{"formula": "cubic TaC (tantalum carbide)", "sg": "Fm-3m", "case": "Au impurity, chemical-potential range limited by precipitation of the pure elements or by vacancies forming spontaneously, without other compounds as competing phases", "xc": "DFT-r2SCAN", "remark": "this method missed its lab check", "equilibrium activation energy of diffusion by C vacancies, from its most stable site (Ta-rich) [eV]": 3.43, "equilibrium activation energy of diffusion by C vacancies, from its most stable site (C-rich) [eV]": 4.22}
{"formula": "cubic ZrC (zirconium carbide)", "sg": "Fm-3m", "case": "Cu impurity, chemical-potential range limited by precipitation of the pure elements or by vacancies forming spontaneously, without other compounds as competing phases", "xc": "PBEsol on r2SCAN geometries", "remark": "the same calculation in r2SCAN missed its lab check", "equilibrium activation energy of diffusion by C vacancies, from its most stable site (Zr-rich) [eV]": 2.82, "equilibrium activation energy of diffusion by C vacancies, from its most stable site (C-rich) [eV]": 3.78}
{"formula": "cubic TiC (titanium carbide)", "sg": "Fm-3m", "case": "Si impurity, chemical-potential range limited by precipitation of the pure elements or by vacancies forming spontaneously, without other compounds as competing phases", "xc": "PBEsol on r2SCAN geometries", "remark": "the same calculation in r2SCAN missed its lab check", "equilibrium activation energy of diffusion by C vacancies, from its most stable site (Ti-rich) [eV]": 2.09, "equilibrium activation energy of diffusion by C vacancies, from its most stable site (C-rich) [eV]": 3.62}